Simulation summary

According to r²SCAN, Sb substituting for Sn in Pd3Sn2S2 in I213 (1 in 8) (remark: doubtful: the cells may differ in a second way, such as a distortion that only some of them made, so their differences needn't come from the stated change) has a substitution energy E_sub of 0.14 eV.
According to rSCAN, Pb substituting for Hf (8-fold site) in Hf5Ge3 in P63/mcm (1 in 20) (remark: doubtful: it includes the strain energy of another functional's geometry) has a substitution energy E_sub of 3.38 eV.